DFT results

## diamond-cubic Ge [Fd-3m], defect pair of carbon on a lattice site and nitrogen on a lattice site, at the measured lattice, charge -1, C3v symmetry, local vibrational mode: the highest of 3, 2-fold degenerate
r²SCAN results
remark: the cell may be too small
fraction of the mode's kinetic energy localized on the defect's C atom: 0.93
fraction of the mode's kinetic energy on a Ge atom 1.95 Å from the defect's C atom (largest fraction among 3 such atoms): 0.02
2nd highest kinetic energy distribution (KED) fraction among the 3 germanium atoms 1.95 Å from the defect's carbon: 0.02
fraction of the mode's kinetic energy on a Ge atom 1.95 Å from the defect's C atom (3rd largest fraction among 3 such atoms): 0.02

## wurtzite GaN, defect pair of aluminum on the gallium site and beryllium in an interstitial position, charge +2, Cs symmetry, local vibrational mode: the 8th highest of 10 found about its light atoms, in a phonon gap
r²SCAN results
remark: further local modes may be missing
fraction of the mode's kinetic energy localized on the defect's Al atom: 0.36
fraction of the mode's kinetic energy on a nearby Ga atom (largest contribution among 3 such atoms): 0.08
normalized kinetic energy distribution (KED) weight of the Ga atom contributing 2nd most to the mode out of 3 nearby: 0.07
fraction of the mode's kinetic energy on one N atom 1.85 Å from the defect Al atom: 0.07
fraction of the mode's kinetic energy on one N atom 1.83 Å from the defect Al atom: 0.06
fraction of the mode's kinetic energy on a nearby Ga atom (3rd largest contribution among 3 such atoms): 0.03

## zinc-blende InP [F-43m], O on P's site, charge +1, Td symmetry, local vibrational mode: the only one, 3-fold degenerate, in a phonon gap
r²SCAN results
fraction of the mode's kinetic energy localized on the defect's O atom: 0.65

## cubic Y2O3 [Ia-3], defect pair of hydrogen in an interstitial position and an oxygen self-interstitial, charge -1, C1 symmetry, local vibrational mode: the 5th highest of 5, mostly of atoms other than the defect's H and O
r²SCAN results
remark: may lie within the host's longitudinal optical band
mode KE fraction on an O neighbour at 2.64 Å from the defect O (higher value of 2 such neighbours): 0.21
fractional contribution to the mode kinetic energy from an O atom in the neighbourhood of the defect: 0.13
fraction of the mode's kinetic energy on an O atom 2.64 Å from the defect O (smaller fraction of 2 such atoms): 0.11
fractional contribution to the kinetic energy of the mode from one oxygen atom located 2.68 Å from the defect oxygen: 0.03

## zincite (ZnO), defect pair of silver on the zinc site and lithium in an interstitial position, charge +1, Cs symmetry, local vibrational mode: the 2nd highest of 5
r²SCAN results
remark: may lie within the host's longitudinal optical band
kinetic energy distribution (KED) fraction for the more strongly contributing of 2 O atoms located 1.84 Å from the defect Li: 0.29
fractional contribution to the mode's kinetic energy from the smaller contributor of 2 oxygen atoms 1.84 Å from the defect's lithium: 0.28
fraction of the mode's kinetic energy localized on the defect's Li atom: 0.16

## o-HfO2 [Pca21], defect pair of strontium on the hafnium site and hydrogen in an interstitial position, charge -1, C1 symmetry, local vibrational mode: the 3rd highest of 3, a bend or wag of H across its bond to O
r²SCAN results
remark: the structure may be metastable in r2SCAN; may lie within the host's longitudinal optical band
fraction of the mode's kinetic energy localized on the defect's H atom: 0.83
fraction of the mode's kinetic energy on one O atom 0.97 Å from the defect H atom: 0.03

## 4H-SiC [P63mc], Si on C's site next to interstitial N, 4H polytype, charge +1, C1 symmetry, local vibrational mode: the 4th highest of 5, mostly of atoms other than the defect's N and Si, in a phonon gap
r²SCAN results
kinetic energy fraction of the mode localized on a C neighbor at 2.10 Å from the defect Si: 0.60
kinetic energy fraction of the mode localized on a Si neighbor at 1.69 Å from the defect N: 0.05
fraction of the mode's kinetic energy localized on the defect's Si atom: 0.04

## ordered Hf0.5Zr0.5O2 [Pc], defect pair of tungsten on the hafnium site and hydrogen in an interstitial position, polar orthorhombic phase, Hf and Zr in alternate (001) planes, charge -2, C1 symmetry, local vibrational mode: the highest of 3, mainly a stretch of W-H
r²SCAN results
fraction of the mode's kinetic energy localized on the defect's H atom: 0.99